Computed values

At the r²SCAN level, BaYCuSe3 (P2_1/m) shows a formation energy of -1.8 eV per atom.

According to r²SCAN, In6W4Se17 (P312) has a formation energy of -0.6 eV per atom.

At the r2SCAN+rVV10 level, Cs2VSbSeS4 (Pnma) shows a formation energy of -1.1 eV per atom.

According to r²SCAN, Rb2Zn3Sn2S8 (C2) has a formation energy of -0.9 eV per atom.

According to r²SCAN, InHf2N3 (P-3m1) has a formation energy of -1.3 eV per atom.

At the r²SCAN level, LiMgB15C3N12 (R-3) shows a formation energy of -1.1 eV per atom.

At the r2SCAN+rVV10 level, Zr2Al3Pb2C3 (P6_3/mmc) (spin polarization neglected) shows a formation energy of -0.3 eV per atom.

According to r²SCAN, CaTe (P63/mmc) has a formation energy of -1.9 eV per atom. When CaTe (B1, Fm-3m) is measured, the formation enthalpy is -263.6 kJ/mol (298.15 K).

According to r²SCAN, A15 Mo3Os (Pm-3n) has a formation energy of 0.0 eV per atom.

At the r²SCAN level, Li4BaSrCaSi2N6 (C2) shows a formation energy of -1.1 eV per atom.

According to r2SCAN+rVV10, Ag (P2/m) (spin polarization neglected) has a formation energy of 0.1 eV per atom.

At the r2SCAN+rVV10 level, Ba2BiAlS5 (Pnma) shows a formation energy of -1.7 eV per atom.